Relaxed structures from a DFT study of Na on Cd's site at the Cd core of the Frank partial of interstitial type in CdTe (F-43m)

They can include metastable forms and reference structures, such as a clean host or a free molecule. Learned potentials proposed many of the starting structures, and made any amorphous part.

The defect in the dipole's cell (Cd311NaTe312, charge -1), relaxed in r2SCAN:
624
Lattice="24.1519 -24.6526 0.0031 23.9229 24.6526 -0.1369 0 0 18.5481" pbc="T T T"
Te 33.557 3.323 -0.076
Te 41.398 4.966 -0.097
Cd 35.873 5.103 -0.055
Te 19.86 7.141 -0.056
Te 28.041 7.084 -0.081
Cd 22.588 8.012 -0.07
Cd 30.721 8.101 -0.106
Te 22.672 10.863 -0.091
Te 30.76 10.978 -0.119
Cd 25.366 11.792 -0.103
Cd 17.407 12.216 -0.066
Te 17.377 15.043 -0.084
Cd 20.054 -18.565 -0.002
Te 27.921 -15.622 -0.024
Cd 30.609 -14.769 -0.018
Te 14.68 -12.528 0.007
Te 30.621 -11.953 -0.023
Te 22.624 -11.844 -0.025
Cd 17.247 -11.268 -0.007
Cd 33.391 -11.35 -0.02
Cd 25.29 -10.861 -0.028
Te 33.346 -8.503 -0.025
Te 17.356 -8.418 -0.007
Cd 12.051 -8.175 0.02
Te 25.328 -8.02 -0.029
Cd 36.129 -7.96 -0.021
Cd 19.931 -7.171 -0.02
Cd 28.032 -7.114 -0.027
Te 12.223 -5.344 0.049
Cd 6.763 -5.11 0.012
Te 36.058 -5.097 0.012
Te 19.961 -4.307 -0.019
Te 28.088 -4.265 -0.028
Cd 30.834 -3.429 -0.026
Cd 22.638 -3.31 -0.025
Te 6.723 -2.29 -0.001
Te 22.614 -0.452 -0.028
Te 30.804 -0.544 0.03
Cd 17.053 0.312 -0.026
Cd 25.34 0.457 -0.017
Cd 41.621 2.13 0.037
Te 17.014 3.328 0.025
Te 25.306 3.31 -0.044
Cd 28.035 4.224 -0.047
Cd 19.743 4.257 -0.028
Te 11.853 8.558 0.026
Cd 14.693 8.782 -0.027
Te 14.632 11.648 -0.049
Cd 33.528 0.358 0.059
Cd 11.821 5.801 0.296
Cd 37.845 1.931 0.561
Te 8.075 1.553 2.012
Te 40.245 -5.697 2.121
Te 43.11 -2.308 2.142
Cd 13.668 -1.044 2.093
Cd 39.875 5.726 2.142
Cd 43.059 -5.073 2.17
Te 16.004 -4.687 2.238
Cd 8.062 -1.245 2.228
Te 40.141 1.073 2.17
Cd 5.367 2.388 2.183
Cd 45.494 2.37 2.194
Te 12.86 4.115 2.239
Cd 32.15 4.267 2.239
Te 37.405 4.323 2.155
Te 32.097 7.179 2.214
Cd 26.666 8.013 2.236
Cd 34.538 8.703 2.184
Te 26.725 10.864 2.215
Te 18.639 11.085 2.246
Te 34.676 11.547 2.191
Cd 21.372 11.869 2.23
Cd 29.393 11.887 2.201
Te 21.408 14.702 2.205
Te 29.453 14.743 2.188
Cd 24.097 15.606 2.198
Cd 32.04 15.95 2.183
Cd 16.085 16.135 2.221
Te 24.104 18.435 2.178
Cd 26.755 19.411 2.179
Cd 24.132 23.212 2.156
Te 24.21 -23.269 2.292
Te 21.401 -19.458 2.309
Cd 24.013 -18.426 2.299
Te 15.994 -16.103 2.3
Te 31.925 -15.751 2.287
Te 23.959 -15.599 2.295
Cd 18.59 -14.936 2.298
Cd 26.613 -14.63 2.287
Te 34.692 -12.346 2.319
Te 18.648 -12.095 2.303
Cd 13.287 -11.762 2.333
Te 26.633 -11.8 2.291
Cd 21.255 -10.943 2.294
Cd 29.334 -10.916 2.289
Te 37.442 -9.047 2.283
Te 21.306 -8.092 2.294
Te 29.375 -8.081 2.288
Cd 15.941 -7.547 2.28
Cd 32.132 -7.323 2.285
Cd 23.975 -7.088 2.294
Te 8.224 -5.869 2.305
Te 32.168 -4.452 2.287
Te 24.024 -4.237 2.289
Cd 34.957 -3.735 2.32
Cd 18.559 -3.4 2.301
Cd 26.734 -3.318 2.297
Te 2.856 -2.407 2.318
Te 35.047 -0.779 2.291
Te 18.503 -0.512 2.299
Te 26.738 -0.464 2.306
Cd 21.208 0.472 2.286
Te 21.162 3.335 2.289
Te 29.44 3.299 2.273
Cd 23.904 4.223 2.279
Cd 15.647 4.598 2.267
Te 5.052 5.203 2.272
Cd 7.696 6.095 2.279
Te 23.957 7.077 2.251
Te 15.836 7.516 2.281
Cd 18.59 8.229 2.263
Cd 13.353 12.75 2.275
Te 13.425 -8.919 2.36
Cd 10.798 -4.609 2.363
Na 40.194 -1.973 2.381
Cd 29.467 0.43 2.36
Cd 10.539 9.486 2.378
Te 10.876 -1.768 2.461
Cd 37.4 0.268 3.726
Cd 44.425 -1.415 4.406
Cd 41.428 2.212 4.388
Te 41.348 5.034 4.447
Cd 11.78 5.482 4.446
Cd 38.896 -4.801 4.46
Te 4.008 1.437 4.489
Te 44.161 1.394 4.451
Cd 8.975 2.36 4.538
Cd 35.899 5.004 4.488
Te 35.978 7.876 4.452
Cd 30.719 8.1 4.533
Cd 38.496 9.253 4.487
Te 22.678 10.865 4.548
Te 30.758 10.978 4.52
Cd 25.372 11.798 4.534
Cd 33.287 12.328 4.516
Te 25.425 14.641 4.514
Te 17.361 15.023 4.523
Cd 28.087 15.638 4.507
Cd 20.113 15.706 4.524
Te 20.125 18.517 4.497
Te 28.108 18.479 4.489
Cd 22.797 19.42 4.495
Te 22.899 22.244 4.489
Cd 25.505 -22.253 4.562
Te 25.304 -19.423 4.606
Cd 20.034 -18.562 4.61
Cd 27.935 -18.448 4.596
Te 19.99 -15.738 4.619
Te 27.914 -15.627 4.599
Cd 30.597 -14.77 4.585
Cd 22.614 -14.671 4.613
Te 14.698 -12.553 4.633
Te 30.612 -11.953 4.605
Te 22.629 -11.833 4.615
Cd 33.372 -11.321 4.631
Cd 17.248 -11.25 4.609
Cd 25.297 -10.851 4.611
Te 33.325 -8.485 4.612
Te 17.34 -8.398 4.596
Te 25.345 -8.009 4.61
Cd 36.111 -7.981 4.595
Cd 19.929 -7.185 4.612
Cd 28.051 -7.098 4.61
Cd 6.796 -5.081 4.602
Te 36.048 -5.125 4.582
Te 19.972 -4.32 4.6
Te 28.119 -4.248 4.611
Cd 14.688 -3.942 4.63
Cd 30.867 -3.406 4.617
Cd 22.646 -3.31 4.605
Te 6.841 -2.249 4.572
Cd 4.154 -1.383 4.61
Te 22.624 -0.452 4.599
Te 30.939 -0.523 4.635
Cd 17.102 0.413 4.623
Cd 33.725 0.352 4.613
Cd 25.347 0.458 4.622
Te 25.315 3.312 4.596
Te 33.558 3.315 4.561
Te 16.967 3.37 4.586
Cd 28.044 4.23 4.59
Cd 19.724 4.26 4.597
Te 8.975 5.166 4.603
Te 19.86 7.143 4.583
Te 28.04 7.088 4.556
Cd 22.589 8.014 4.57
Te 11.839 8.324 4.632
Cd 14.646 8.753 4.585
Te 14.595 11.615 4.602
Cd 17.372 12.191 4.552
Te 9.498 -9.483 4.651
Cd 12.026 -8.125 4.677
Te 14.588 -1.082 4.68
Te 12.136 -5.289 4.751
Te 38.57 -2.076 4.886
Te 11.718 1.76 4.941
Cd 11.557 -1.1 5.086
Cd 37.667 2.003 5.738
Te 43.133 -2.329 6.747
Cd 40.519 -1.356 6.721
Cd 45.478 2.368 6.724
Te 40.229 -5.804 6.785
Cd 42.972 -5.128 6.807
Te 7.682 1.392 6.803
Te 40.313 1.431 6.849
Cd 39.957 5.736 6.783
Te 32.105 7.173 6.845
Cd 34.579 8.64 6.777
Te 34.692 11.498 6.811
Cd 29.392 11.885 6.839
Te 21.408 14.701 6.843
Te 29.447 14.739 6.828
Cd 24.099 15.605 6.83
Cd 32.023 15.967 6.829
Te 24.119 18.436 6.807
Cd 26.771 19.419 6.803
Cd 24.162 23.252 6.789
Te 24.23 -23.231 6.883
Te 21.38 -19.459 6.924
Te 29.211 -19.4 6.925
Cd 23.996 -18.435 6.912
Te 16.007 -16.085 6.946
Te 31.907 -15.704 6.917
Te 23.962 -15.605 6.925
Cd 18.592 -14.902 6.93
Cd 26.62 -14.643 6.923
Te 34.688 -12.385 6.929
Te 18.644 -12.064 6.933
Cd 13.291 -11.79 6.947
Te 26.633 -11.811 6.928
Cd 21.259 -10.93 6.933
Cd 29.333 -10.931 6.927
Te 37.417 -9.035 6.925
Te 21.309 -8.079 6.932
Te 29.369 -8.095 6.928
Cd 15.97 -7.615 6.943
Cd 32.118 -7.326 6.932
Cd 23.981 -7.075 6.926
Te 16.089 -4.76 6.93
Te 32.177 -4.469 6.928
Te 24.029 -4.224 6.926
Cd 34.996 -3.805 6.919
Cd 18.602 -3.386 6.916
Cd 26.744 -3.308 6.928
Te 2.879 -2.394 6.915
Te 18.542 -0.505 6.919
Te 26.775 -0.454 6.93
Cd 29.528 0.426 6.945
Cd 21.23 0.479 6.913
Cd 5.077 2.443 6.881
Te 21.154 3.342 6.915
Te 29.449 3.295 6.904
Cd 23.897 4.229 6.907
Cd 32.157 4.266 6.882
Te 37.368 4.56 6.862
Cd 7.716 6.157 6.911
Te 23.961 7.08 6.888
Te 15.812 7.501 6.918
Cd 26.669 8.015 6.875
Cd 18.584 8.231 6.898
Cd 10.539 9.427 6.922
Te 26.724 10.865 6.853
Te 18.628 11.086 6.873
Cd 21.365 11.866 6.864
Cd 13.334 12.762 6.923
Cd 16.081 16.044 6.853
Te 13.438 -8.95 6.969
Te 8.164 -5.855 6.954
Cd 8.085 -1.422 6.957
Te 34.889 -0.868 7.019
Cd 15.909 4.551 6.977
Cd 10.694 -4.532 7.087
Te 12.98 4.728 7.102
Te 10.76 -1.762 7.602
Te 12.018 2.144 7.648
Cd 37.192 -0.008 8.492
Te 14.538 -0.916 8.82
Cd 9.213 2.522 8.811
Cd 38.931 -4.805 9.104
Te 39.13 -2.034 9.101
Cd 44.391 -1.418 9.084
Te 44.297 1.393 9.085
Te 41.389 5.075 9.116
Te 35.955 7.924 9.124
Cd 38.488 9.27 9.124
Cd 33.304 12.305 9.13
Cd 28.075 15.625 9.146
Te 20.13 18.546 9.124
Te 28.077 18.463 9.132
Cd 22.815 19.427 9.119
Te 22.884 22.254 9.095
Cd 25.438 -22.227 9.222
Te 25.288 -19.401 9.236
Cd 20.072 -18.524 9.246
Cd 27.922 -18.429 9.241
Te 20.001 -15.708 9.249
Te 27.929 -15.61 9.245
Cd 22.63 -14.662 9.245
Te 30.635 -11.933 9.247
Te 22.635 -11.827 9.249
Cd 33.403 -11.316 9.248
Cd 25.303 -10.847 9.245
Te 33.367 -8.466 9.243
Te 25.345 -8.006 9.245
Cd 36.144 -7.888 9.246
Cd 19.932 -7.169 9.249
Cd 28.05 -7.098 9.245
Te 28.121 -4.25 9.244
Cd 14.663 -3.763 9.158
Cd 30.872 -3.413 9.244
Cd 22.639 -3.307 9.242
Te 22.618 -0.448 9.237
Cd 17.052 0.312 9.247
Cd 25.344 0.459 9.234
Te 3.926 1.428 9.223
Cd 41.633 2.264 9.182
Te 25.31 3.313 9.224
Te 33.547 3.318 9.214
Cd 28.041 4.226 9.217
Cd 19.743 4.259 9.244
Cd 35.846 5.066 9.214
Te 9.055 5.262 9.22
Te 19.86 7.142 9.215
Te 28.046 7.085 9.19
Cd 22.587 8.013 9.205
Cd 30.729 8.098 9.166
Cd 14.693 8.785 9.249
Te 22.671 10.864 9.184
Te 30.765 10.975 9.154
Te 14.632 11.652 9.23
Cd 25.366 11.793 9.171
Cd 17.411 12.203 9.201
Te 25.414 14.634 9.152
Te 17.38 15.028 9.177
Cd 20.125 15.732 9.157
Cd 30.617 -14.75 9.252
Te 14.684 -12.536 9.277
Cd 17.247 -11.269 9.261
Te 9.508 -9.502 9.269
Te 17.357 -8.418 9.264
Cd 12.054 -8.181 9.297
Te 12.225 -5.35 9.324
Cd 6.763 -5.109 9.287
Te 36.099 -5.015 9.278
Te 19.963 -4.305 9.251
Te 6.721 -2.289 9.275
Cd 4.061 -1.391 9.265
Te 30.879 -0.53 9.295
Cd 33.634 0.336 9.322
Te 17.014 3.328 9.298
Te 11.854 8.56 9.302
Cd 11.822 5.804 9.573
Cd 37.72 1.958 10.209
Te 8.066 1.555 11.283
Te 40.23 -5.786 11.45
Cd 42.978 -5.133 11.449
Te 43.134 -2.33 11.423
Cd 40.523 -1.325 11.408
Cd 13.671 -1.048 11.367
Cd 45.532 2.393 11.395
Cd 39.929 5.754 11.418
Te 24.106 18.435 11.443
Cd 26.757 19.412 11.45
Cd 24.122 23.221 11.43
Te 24.238 -23.26 11.54
Te 29.198 -19.446 11.546
Te 16.004 -4.689 11.511
Cd 8.064 -1.243 11.501
Te 40.299 1.45 11.496
Cd 5.357 2.392 11.452
Te 29.433 3.3 11.542
Te 12.86 4.114 11.513
Cd 23.905 4.222 11.546
Cd 32.143 4.271 11.523
Te 37.393 4.458 11.484
Cd 15.647 4.597 11.541
Te 23.959 7.076 11.522
Te 32.102 7.18 11.489
Cd 26.668 8.011 11.507
Cd 18.591 8.225 11.537
Cd 34.561 8.683 11.451
Te 26.727 10.862 11.487
Te 18.64 11.08 11.519
Te 34.685 11.53 11.462
Cd 21.37 11.873 11.504
Cd 29.395 11.885 11.472
Cd 13.341 12.758 11.547
Te 21.406 14.707 11.477
Te 29.455 14.74 11.46
Cd 24.097 15.605 11.47
Cd 32.042 15.948 11.454
Cd 16.086 16.059 11.499
Te 21.398 -19.442 11.563
Cd 24.016 -18.421 11.563
Te 15.997 -16.075 11.582
Te 31.922 -15.748 11.558
Te 23.968 -15.593 11.564
Cd 18.595 -14.919 11.574
Cd 26.623 -14.625 11.56
Te 34.686 -12.343 11.587
Te 18.648 -12.08 11.577
Cd 13.296 -11.775 11.609
Te 26.644 -11.795 11.564
Cd 21.257 -10.935 11.565
Cd 29.344 -10.909 11.564
Te 37.427 -9.035 11.55
Te 13.429 -8.93 11.634
Te 21.305 -8.085 11.565
Te 29.387 -8.074 11.563
Cd 15.942 -7.55 11.553
Cd 32.143 -7.312 11.559
Cd 23.975 -7.085 11.562
Te 8.226 -5.872 11.576
Cd 10.799 -4.61 11.636
Te 32.196 -4.444 11.565
Te 24.022 -4.235 11.556
Cd 34.98 -3.677 11.616
Cd 18.558 -3.401 11.572
Cd 26.733 -3.32 11.555
Te 2.845 -2.405 11.591
Te 18.503 -0.513 11.57
Te 26.725 -0.465 11.561
Cd 29.449 0.432 11.578
Cd 21.208 0.472 11.553
Te 21.162 3.335 11.56
Cd 7.691 6.098 11.552
Te 15.837 7.514 11.555
Te 10.877 -1.769 11.732
Te 35.065 -0.744 11.682
Cd 10.535 9.488 11.65
Te 39.029 -2.004 13.674
Te 44.335 1.393 13.721
Cd 41.706 2.35 13.743
Te 41.395 5.132 13.746
Cd 11.777 5.48 13.719
Te 35.965 7.868 13.747
Cd 25.498 -22.245 13.835
Cd 38.932 -4.787 13.781
Te 6.842 -2.249 13.842
Cd 44.395 -1.419 13.758
Cd 37.045 0.127 13.798
Te 4.003 1.439 13.76
Cd 8.964 2.36 13.812
Te 33.529 3.296 13.849
Cd 35.866 4.976 13.813
Te 28.04 7.086 13.828
Cd 22.59 8.011 13.843
Cd 30.719 8.101 13.804
Cd 38.489 9.231 13.783
Te 22.678 10.863 13.819
Te 30.759 10.978 13.793
Cd 25.373 11.795 13.806
Cd 17.377 12.17 13.834
Cd 33.291 12.324 13.78
Te 25.427 14.638 13.784
Te 17.37 14.998 13.811
Cd 28.089 15.636 13.778
Cd 20.114 15.712 13.797
Te 20.131 18.527 13.761
Te 28.11 18.477 13.757
Cd 22.812 19.414 13.766
Te 22.878 22.241 13.753
Te 25.297 -19.417 13.878
Cd 20.094 -18.514 13.889
Cd 27.931 -18.445 13.869
Te 20.01 -15.7 13.893
Te 27.92 -15.624 13.873
Cd 30.604 -14.762 13.858
Cd 22.638 -14.653 13.885
Te 14.698 -12.567 13.916
Te 30.627 -11.945 13.879
Te 22.631 -11.821 13.887
Cd 17.243 -11.253 13.887
Cd 33.389 -11.301 13.903
Cd 25.301 -10.851 13.882
Te 9.501 -9.486 13.921
Te 33.358 -8.464 13.882
Te 17.337 -8.4 13.872
Cd 12.028 -8.127 13.947
Te 25.335 -8.012 13.881
Cd 36.143 -7.924 13.87
Cd 19.925 -7.186 13.885
Cd 28.04 -7.112 13.879
Cd 6.798 -5.081 13.872
Te 36.095 -5.054 13.89
Te 19.968 -4.322 13.872
Te 28.088 -4.264 13.879
Cd 14.689 -3.943 13.904
Cd 30.835 -3.439 13.871
Cd 22.641 -3.312 13.873
Cd 4.156 -1.38 13.876
Te 30.809 -0.553 13.901
Te 22.617 -0.455 13.868
Cd 33.542 0.314 13.877
Cd 17.104 0.411 13.897
Cd 25.337 0.456 13.882
Te 25.308 3.31 13.868
Te 16.969 3.367 13.86
Cd 28.036 4.227 13.859
Cd 19.726 4.257 13.871
Te 8.971 5.166 13.875
Te 19.86 7.141 13.859
Te 11.836 8.323 13.903
Cd 14.643 8.751 13.857
Te 14.594 11.614 13.867
Te 12.137 -5.29 14.024
Te 14.587 -1.082 13.954
Te 11.709 1.759 14.21
Cd 11.556 -1.101 14.357
Cd 37.755 1.926 15.704
Cd 40.483 -1.365 15.987
Cd 24.167 23.245 16.047
Te 40.254 -5.814 16.071
Cd 43.002 -5.13 16.087
Te 43.117 -2.332 16.073
Te 7.673 1.393 16.077
Te 40.54 1.436 16.095
Cd 45.522 2.373 16.068
Te 37.41 4.652 16.142
Cd 40.037 5.753 16.126
Te 32.097 7.176 16.123
Cd 26.669 8.012 16.148
Cd 34.564 8.657 16.057
Te 26.724 10.863 16.127
Te 34.686 11.511 16.088
Cd 21.366 11.861 16.135
Cd 29.391 11.885 16.111
Te 21.411 14.696 16.11
Te 29.446 14.74 16.101
Cd 24.102 15.599 16.102
Cd 16.081 16.031 16.13
Cd 32.023 15.967 16.097
Te 24.127 18.43 16.076
Cd 26.778 19.416 16.074
Te 24.266 -23.236 16.174
Te 21.382 -19.46 16.214
Te 29.204 -19.403 16.199
Cd 24 -18.443 16.198
Te 16.02 -16.075 16.243
Te 31.904 -15.708 16.191
Te 23.958 -15.614 16.202
Cd 18.604 -14.895 16.212
Cd 26.617 -14.66 16.2
Te 34.686 -12.389 16.202
Te 18.643 -12.059 16.211
Cd 13.29 -11.786 16.221
Te 26.616 -11.83 16.202
Cd 29.316 -10.968 16.202
Cd 21.259 -10.93 16.209
Te 37.419 -9.042 16.191
Te 13.437 -8.947 16.243
Te 21.301 -8.081 16.207
Te 29.328 -8.135 16.201
Cd 15.97 -7.614 16.219
Cd 32.077 -7.409 16.208
Cd 23.973 -7.082 16.2
Te 8.163 -5.855 16.225
Te 16.089 -4.759 16.205
Te 32.068 -4.555 16.199
Te 24.012 -4.232 16.199
Cd 34.864 -3.955 16.242
Cd 18.603 -3.387 16.192
Cd 26.724 -3.319 16.2
Te 2.886 -2.397 16.18
Cd 8.084 -1.42 16.228
Te 18.543 -0.507 16.194
Te 26.729 -0.464 16.207
Cd 29.462 0.429 16.233
Cd 21.233 0.476 16.189
Cd 5.064 2.439 16.159
Te 21.154 3.339 16.19
Te 29.431 3.296 16.181
Cd 23.896 4.225 16.183
Cd 32.137 4.269 16.162
Cd 15.908 4.548 16.25
Cd 7.71 6.153 16.183
Te 23.961 7.077 16.162
Te 15.811 7.499 16.189
Cd 18.583 8.227 16.176
Cd 10.536 9.422 16.194
Te 18.629 11.082 16.16
Cd 13.332 12.754 16.188
Te 34.561 -1.042 16.279
Cd 10.693 -4.531 16.358
Te 12.978 4.724 16.374
Te 10.759 -1.76 16.873
Te 12.013 2.14 16.917
Cd 36.919 -0.152 17.566
Te 14.538 -0.915 18.095
Cd 9.211 2.52 18.083
Te 38.938 -1.987 18.22
Cd 38.867 -4.749 18.301
Cd 14.663 -3.761 18.432
Cd 44.423 -1.445 18.412
Te 44.318 1.373 18.401
Te 35.94 7.953 18.41
Cd 38.479 9.282 18.409
Cd 33.295 12.316 18.405
Te 25.414 14.633 18.427
Cd 28.075 15.625 18.419
Cd 20.13 15.716 18.429
Te 20.149 18.525 18.394
Te 28.077 18.463 18.408
Cd 22.825 19.419 18.392
Te 22.917 22.242 18.36
Cd 25.435 -22.238 18.535
Te 25.286 -19.411 18.522
Cd 27.919 -18.441 18.52
Te 19.992 -15.743 18.526
Cd 22.617 -14.682 18.521
Te 9.504 -9.493 18.544
Cd 4.061 -1.395 18.535
Te 3.926 1.425 18.509
Te 9.053 5.26 18.492
